Computed values

| crystal | symmetry | case | theory | remark | result |
|---|---|---|---|---|---|
| InSc2N3 | P-3m1, No. 164 | - | DFT (LDA) | - | lowest zone-centre optic mode frequency (negative when imaginary) 122.5 cm-1 |
| MgZn3S2Se2 | P3m1 | -2.25% uniaxial strain along [0001], other dimensions held | DFT (PBE) | - | E(ε) − E(0) 4.052 meV per atom; uniaxial stress σ (positive in tension) -2.587 GPa |
| Mg2SiGeO6 | R3, No. 146 | - | DFT (PBE) | - | computed band gap 5.0 eV |
| Hf2ZrS6 | C2/m | -1% biaxial strain in the (001) plane | HSE06@PBE | - | computed lowest direct bandgap 1.887 eV |
| ordered Zr0.25Ti0.75O2 | P-4m2, No. 115 | - | DFT (LDA) | - | computed band gap 2.0 eV |
| NbMoSe3Te | P3m1 | - | DFT (r2SCAN) | doubtful: it includes the strain energy of another functional's geometry | formation enthalpy -0.7 eV atom⁻¹ |
| AlMoCo6 | P-6m2, No. 187 | - | EAM (force field) | - | lowest zone-centre optic mode frequency (negative when imaginary) 90.80 cm-1 |
| In2GaAlO6 | R3, No. 146 | at 8 GPa | HSE06@PBE | - | computed lowest direct bandgap 4.248 eV |